Calculated properties

* trigonal InGa<sub>3</sub>Te<sub>2</sub>Se<sub>2</sub> (P3m1): SCAN (remark: doubtful: it includes the strain energy of another functional's geometry) formation energy -0.47 eV/atom
* β-silicon nitride (P6<sub>3</sub>/m), aluminum substituting for silicon, 1 in 12: DFT (PBEsol) lattice constant a 7.670 Å, lattice constant c 2.925 Å, mean distance from the doped site to its 4 nearest neighbours 1.833 Å, change in volume per atom 1.606 %
* monoclinic CuGaW<sub>2</sub>O<sub>8</sub> (P2), nitrogen substituting for oxygen (site 3 of 4), 12.5% N: PBE0 computed widest gap near the Fermi level 3.800 eV, computed gap between filled and empty levels 3.800 eV, net spin moment of the cell 1 μB, largest spin moment on one atom 0.744 μB
* rhombohedral MoSiC<sub>2</sub> (R3m): DFT (PBE) formation energy 0.27 eV/atom